Simulation summary

## RuAsP [P2/m]
r2SCAN+rVV10 results
mass density: 7.34 g/cm³
E$_{compound}$ − E$_{competing}$ phases: 40 meV per atom
E$_{coh}$: 4.98 eV/atom
measured: RuAsP (loellingite, Pnnm): density = 7.41 g/cm³ (298 K)

## TaW$_2$H$_8$ [P4/mmm]
r2SCAN results
mass density: 11.75 g/cm³
E$_{coh}$: 3.76 eV/atom
electronic density of states at the Fermi level N(E$_F$): 0.195 per eV per atom

## RbSiF$_5$ [R32]
r2SCAN results
mass density: 2.96 g/cm³

## RbCaSb [P4/nmm]
r2SCAN+rVV10 results
mass density: 3.40 g/cm³
E$_{compound}$ − E$_{competing}$ phases: -85 meV per atom
E$_{coh}$: 2.94 eV/atom